With DFT (r2SCAN), we obtain for wurtzstannite HgCu$_2$GeS$_4$ a band gap's slope at 300 K of -0.16 meV/K, a band gap's zero point shift of -66 meV, a band gap's shift at 300 K of -88 meV, a band gap's change from 0 to 300 K of -22 meV and a mean electronic permittivity of 9.70.
Calculations on BeTe (F-43m) with DFT (r2SCAN) yield a band gap's slope at 300 K of -0.25 meV/K, a band gap's zero point shift of -82 meV, a band gap's shift at 300 K of -127 meV, a band gap's change from 0 to 300 K of -45 meV and a mean electronic permittivity of 6.90. Experiment gives it an electronic permittivity of 7 (zinc blende, 298 K, infrared reflection).
With DFT (r2SCAN), we obtain for ordered GaSb$_{0.25}$As$_{0.75}$ (P$\bar{4}$3m) a band gap's slope at 300 K (by thermal expansion) of -0.09 meV/K, a band gap's zero point shift (by thermal expansion) of -17 meV and a band gap's shift at 300 K (by thermal expansion) of -30 meV.
With DFT (r2SCAN), we obtain for tetragonal yttrium fluorosulfide a band gap's slope at 300 K (by vibrations at a fixed lattice) of -0.38 meV/K, a band gap's zero point shift (by vibrations at a fixed lattice) of -167 meV and a band gap's shift at 300 K (by vibrations at a fixed lattice) of -227 meV.